cleavage of SiH₃N(CH₃)₂* into SiH₂N(CH₃)₂* + H* on a tetragonal MoSi₂(112) slab terminated by Si and pre-covered by 2.4 (CH₃)₃CN per nm², in-plane cell area 1.65 nm² | harmonic transition-state theory on RPBE//rev-vdW-DF2 (remark: may be too fast, as any rise to the separated fragments isn't counted) | log10 of the reactive uptake coefficient at 300 °C, excluding site blocking by the layer -24.0
the reaction HCOOH* → CHOH* + O* on Mo(110) precovered with 2.3 (EtCp) per nm², 1.75 nm² cell | harmonic transition-state theory on rev-vdW-DF2 (remark: this method missed its lab check on clean surfaces' barriers; any barrier to entering the layer is left out) | log10 of the reactive uptake coefficient at 300 °C, excluding site blocking by the layer 0.0
the reaction Ru(dmpd)2* → Ru(CH3C(CH)CHC(CH2)CH3)(dmpd)* + H* on Ru(10-15) precovered with 1.2 dmpd per nm², 1.69 nm² cell, dmpd: 2,4-dimethylpentadienyl | harmonic transition-state theory on optB88-vdW//rev-vdW-DF2 (remark: the same calculation in rev-vdW-DF2 missed its lab check on clean surfaces' barriers; may be too fast, as any rise to the separated fragments isn't counted) | log10 of the reactive uptake coefficient at 300 °C, excluding site blocking by the layer 0.0
reaction H2* → 2 H* on Ru/Si-terminated CsCl-type RuSi(110) precovered with 8.2 Cl per nm², in-plane cell area 0.97 nm² | harmonic transition-state theory on optB88-vdW//rev-vdW-DF2 (remark: the same calculation in rev-vdW-DF2 missed its lab check on clean surfaces' barriers; the layer has a lower arrangement that the search missed; the surface itself rearranges; the search may have missed a lower arrangement of the layer) | log10 of the reactive uptake coefficient at 300 °C, excluding site blocking by the layer -7.7
the reaction WF6* → WF5* + F* on Si-terminated tetragonal WSi2(112) precovered with 7.2 H per nm², 1.24 nm² cell | harmonic transition-state theory on optB88-vdW//rev-vdW-DF2 (remark: the same calculation in rev-vdW-DF2 missed its lab check on clean surfaces' barriers; the layer rearranges into a higher form than its reference, and a lower one may exist; any barrier to entering the layer is left out; only an estimate, as no saddle converged; may be too fast, as any rise to the separated fragments isn't counted) | log10 of the reactive uptake coefficient at 300 °C, excluding site blocking by the layer -1.0
reaction Rh(acac)(cod)* → Rh(cyclo[CCH2CH2CHCHCH2CH2CH])(acac)* + H* on Rh(211) precovered with 11.2 B per nm², 1.78 nm² cell, acac: acetylacetonate, cod: 1,5-cyclooctadiene | harmonic transition-state theory on RPBE//rev-vdW-DF2 (remark: may be too fast, as any rise to the separated fragments isn't counted) | log10 of the reactive uptake coefficient per gas-surface collision at T = 300 °C -16.4
reaction Ir(EtCp)(cod)* → Ir(cyclo[CCH2CH2CHCHCH2CH2CH])(EtCp)* + H* on Ir(111) precovered with 3.7 CO per nm², 1.61 nm² cell, cod: 1,5-cyclooctadiene | harmonic transition-state theory on rev-vdW-DF2 (remark: this method missed its lab check on clean surfaces' barriers; any barrier to entering the layer is left out; may be too fast, as any rise to the separated fragments isn't counted) | log10 of the reactive uptake coefficient at 300 °C, excluding site blocking by the layer 0.0
dissociation of adsorbed H₂ into 2 adsorbed H on Al-terminated Al₃Ti(110) precovered with I at 8.6 atoms/nm², in-plane cell area 1.4 nm² | harmonic transition-state theory on optB88-vdW//rev-vdW-DF2 (remark: the same calculation in rev-vdW-DF2 missed its lab check on clean surfaces' barriers; the layer has a lower arrangement that the search missed; the surface itself rearranges; counts from the reactant's rearranged layer; the top may be too high, as its layer is in a higher form than the reactant's; the search may have missed a lower arrangement of the layer; may include a further rebuilding of the surface; a lower path may have been missed; DFT didn't follow the whole path) | log10 of the reactive uptake coefficient at 300 °C, excluding site blocking by the layer -13.5
reaction AlH3(N(CH3)3)* → AlH2(N(CH3)3)* + H* on Al/Ir-terminated IrAl(110) precovered with 2.9 PF3 per nm², in-plane cell area 1.02 nm² | harmonic transition-state theory on RPBE//rev-vdW-DF2 (remark: may be too fast, as any rise to the separated fragments isn't counted) | log10 of the reactive uptake coefficient at 300 °C, excluding site blocking by the layer 0.0
the reaction SiH3Cl* → SiH2Cl* + H* on Si-terminated C54-TiSi2(111) precovered with 10.3 CH3 per nm², 1.36 nm² cell | harmonic transition-state theory on r²SCAN+rVV10//rev-vdW-DF2 (remark: the same calculation in rev-vdW-DF2 missed its lab check on clean surfaces' barriers; the layer has a lower arrangement that the search missed; the surface itself rearranges; counts from the reactant's rearranged layer; the top may be too high, as its layer is in a higher form than the reactant's; may include a further rebuilding of the surface; the barrier may be too low, as DFT didn't follow the whole path) | log10 of the reactive uptake coefficient at 300 °C, excluding site blocking by the layer -19.1
reaction Ni(CH2CHCH2)(Cp)* → Ni(Cp)* + CH2CHCH2* on Ni-terminated δ-Ni2Si(100) (axes b < a < c) precovered with 7.6 H per nm², in-plane cell area 1.05 nm² | harmonic transition-state theory on RPBE//rev-vdW-DF2 (remark: the layer rearranges into a higher form than its reference, and a lower one may exist; close to its periodic image, so may depend on the cell's size; a lower path may have been missed; only an estimate, as no saddle converged; may be too fast, as any rise to the separated fragments isn't counted) | log10 of the reactive uptake coefficient at 300 °C, excluding site blocking by the layer -9.5
the reaction Al(CH3)2Cl* → Al(CH3)2* + Cl* on Al-terminated RuAl(100) precovered with 13.0 F per nm², 1.07 nm² cell | harmonic transition-state theory on r²SCAN+rVV10//rev-vdW-DF2 (remark: the same calculation in rev-vdW-DF2 missed its lab check on clean surfaces' barriers; the layer rearranges into a higher form than its reference, and a lower one may exist; any barrier to entering the layer is left out; may be too fast, as any rise to the separated fragments isn't counted) | log10 of the reactive uptake coefficient at 300 °C, excluding site blocking by the layer 0.0
reaction Ni(CH2CHCH2)(Cp)* → Ni(cyclo[CCHCHCHCH])(CH2CHCH2)* + H* on Ni/Si-terminated NiSi(111) precovered with 4.3 I per nm², in-plane cell area 1.16 nm² | harmonic transition-state theory on optB88-vdW//rev-vdW-DF2 (remark: the same calculation in rev-vdW-DF2 missed its lab check on clean surfaces' barriers; the barrier may be too high, as the path starts above the reactants' lowest state; the layer rearranges into a higher form than its reference, and a lower one may exist; any barrier to entering the layer is left out; may be too fast, as any rise to the separated fragments isn't counted) | log10 of the reactive uptake coefficient at 300 °C, excluding site blocking by the layer -3.8
the reaction SiH3CH3* → SiH2CH3* + H* on Si-terminated NiSi2(111) precovered with 1.7 PF3 per nm², 1.15 nm² cell | harmonic transition-state theory on RPBE//rev-vdW-DF2 | log10 of the reactive uptake coefficient at 300 °C, excluding site blocking by the layer -13.8
SiH₃CH₃* → SiH₂CH₃* + H* on CoSi₂(111), Si-terminated, 0.7 iPr-DAD nm⁻² precoverage, 1.49 nm² cell, iPr-dad: 1,4-diisopropyl-1,4-diazabutadiene | harmonic transition-state theory on rev-vdW-DF2 (remark: this method missed its lab check on clean surfaces' barriers; any barrier to entering the layer is left out; DFT didn't follow the whole path; an earlier saddle may be higher) | log10 of the reactive uptake coefficient at 300 °C, excluding site blocking by the layer -0.7
reaction Al(N(CH3)2)3* → Al(N(CH3)2)2* + N(CH3)2* on Al-terminated θ-CuAl2(001) precovered with 2.2 acac per nm², 1.83 nm² cell, acac: acetylacetonate | harmonic transition-state theory on r²SCAN+rVV10//rev-vdW-DF2 (remark: the same calculation in rev-vdW-DF2 missed its lab check on clean surfaces' barriers; the layer has a lower arrangement that the search missed; the surface itself rearranges; the layer rearranges into a higher form than its reference, and a lower one may exist; may be too fast, as any rise to the separated fragments isn't counted) | log10 of the reactive uptake coefficient at 300 °C, excluding site blocking by the layer -7.8
reaction AlH(CH3)2* → Al(CH3)2* + H* on Al-terminated γ-TiAl(110) precovered with 3.7 CH3CH(CH3)O per nm², in-plane cell area 1.37 nm² | harmonic transition-state theory on r²SCAN+rVV10//rev-vdW-DF2 (remark: the same calculation in rev-vdW-DF2 missed its lab check on clean surfaces' barriers; the layer rearranges into a higher form than its reference, and a lower one may exist; the search may have missed a lower arrangement of the layer; the barrier may be far too high, as the top wasn't joined to the reactant; any barrier to entering the layer is left out; no saddle, as the path falls straight to the products; the slab's lower magnetic state isn't used; further bonds break past the saddle) | log10 of the reactive uptake coefficient at 300 °C, excluding site blocking by the layer 0.0
AlCl₃* → AlCl₂* + Cl* on Al/Ni-terminated NiAl(110) with 3.0 Me-amd per nm², 1.64 nm² cell, Me-amd: N,N'-dimethylacetamidinate | harmonic transition-state theory on r²SCAN+rVV10//rev-vdW-DF2 (remark: the same calculation in rev-vdW-DF2 missed its lab check on clean surfaces' barriers; any barrier to entering the layer is left out; may be too fast, as any rise to the separated fragments isn't counted) | log10 of the reactive uptake coefficient at 300 °C, excluding site blocking by the layer 0.0
reaction Co(tmeda)Cl2* → Co(CH3N(CH2)CH2CH2N(CH3)CH3)Cl2* + H* on Co/Si-terminated CoSi(100) precovered with 14.1 Si per nm², 1.56 nm² cell, tmeda: tetramethylethylenediamine | harmonic transition-state theory on rev-vdW-DF2 (remark: this method missed its lab check on clean surfaces' barriers; the surface itself rearranges; may be too fast, as any rise to the separated fragments isn't counted) | log10 of the reactive uptake coefficient per gas-surface collision at T = 300 °C -0.6
MoBr₄* → MoBr₃* + Br* on Si-terminated Mo₃Si(110) with 8.9 Si/nm² preadsorbed, in-plane cell area 1.35 nm² | harmonic transition-state theory on rev-vdW-DF2 (remark: this method missed its lab check on clean surfaces' barriers; the saddle has no imaginary mode on a rigid slab; may be too fast, as any rise to the separated fragments isn't counted) | log10 of the reactive uptake coefficient per gas-surface collision at T = 300 °C 0.0
surface step Al(CH₃)₂Cl(ads) → Al(CH₃)Cl(ads) + CH₃(ads) on Al/Sc-terminated Al₃Sc(111) with a preadsorbed CH₃ coverage of 8.6 nm⁻², in-plane cell area 1.16 nm² | harmonic transition-state theory on RPBE//rev-vdW-DF2 (remark: may be too fast, as any rise to the separated fragments isn't counted) | log10 of the reactive uptake coefficient at 300 °C, excluding site blocking by the layer -34.0
the reaction Si3H8* → SiH3SiH2* + SiH3* on Si-terminated MnP-type RhSi(011) (axes b < a < c) precovered with 4.4 PF3 per nm², 1.58 nm² cell | harmonic transition-state theory on r²SCAN+rVV10//rev-vdW-DF2 (remark: the same calculation in rev-vdW-DF2 missed its lab check on clean surfaces' barriers; only an estimate, as no saddle converged) | log10 of the reactive uptake coefficient at 300 °C, excluding site blocking by the layer -7.7